Calculated properties

Formula & Space group & System & Theory & Remark & Defect formation energy [eV] \\
\hline
Al2 Ga1 In2 N5 & I-4m2, #119 & neutral Al antisite on the Ga site (Al_Ga), 50 atoms per supercell, pure elements as reference & PET-MAD-S 1.6 (machine-learned potential) & - & -1.83 \\
S1 Se2 Sn2 Te1 & C2/m, #12 & neutral Se monovacancy (V_Se), 24 atoms per supercell, pure elements as reference & r²SCAN+D3(BJ)-ATM+SOC & doubtful: it includes the strain energy of another functional's geometry & 1.35 \\
Al4 Mg1 Pd3 Y2 & P-4m2, #115 & neutral Al monovacancy (V_Al) (site 3 of 3), 30 atoms per supercell, pure elements as reference & GGA-PBEsol & - & 0.65 \\
C1 Ge6 Si1 & R3m, #160 & neutral Ge monovacancy (V_Ge) (site 1 of 6), 32 atoms per supercell, pure elements as reference & PET-MAD-S 1.6 (machine-learned potential) & - & 2.22 \\
Al1 Mg1 Pt2 & I4/mmm, #139 & neutral Al monovacancy (V_Al), 32 atoms per supercell, pure elements as reference & HSE06 & doubtful: it includes the strain energy of another functional's geometry & 2.00 \\
AgAlGeS4 & I-4 & neutral Al vacancy, 35-atom cell, from the pure elements & GGA-PBEsol & - & 5.72 \\
Ag1 O8 W2 Y1 & C2/m, #12 & neutral W monovacancy (V_W) (6-fold site), 24 atoms per supercell, pure elements as reference & GGA-PBEsol & - & 11.31 \\
Al1 As1 Ga1 N1 & P222_1, #17 & neutral Ga monovacancy (V_Ga), 32 atoms per supercell, pure elements as reference & GGA-PBEsol & - & 0.86 \\
Al1 Ca3 Cu2 Ni6 & C2/m, #12 & neutral Cu monovacancy (V_Cu), 36 atoms per supercell, pure elements as reference & PET-MAD-S 1.6 (machine-learned potential) & - & 1.30 \\
Ni1 Rh4 & I4/mmm, #139 & neutral Ni monovacancy (V_Ni), Rh-rich environment, 25 atoms per supercell & r²SCAN+rVV10 & - & 1.74 \\
Al1 Pd4 Sr2 Zn3 & P-4m2, #115 & neutral Zn monovacancy (V_Zn) (4-fold site), 30 atoms per supercell, pure elements as reference & r²SCAN+rVV10 & - & 1.33 \\
F4 H5 In1 N1 O1 & P-1, #2 & neutral H monovacancy (V_H) (site 3 of 5), 24 atoms per supercell, pure elements as reference & PBEsol+D3(BJ) & doubtful: it includes the strain energy of another functional's geometry & 3.16 \\